Computed values

formula	symmetry	theory	remark	net magnetization [μB per atom]
Li2MnCl4	Fmmm	GGA-PBE	-	0.00
rock-salt CrN	-	GGA-PBEsol	not the ground state	0.94
BiRuO₃	#160	GGA-PBE	-	0.10
PdFe₃	#225	r²SCAN	-	2.28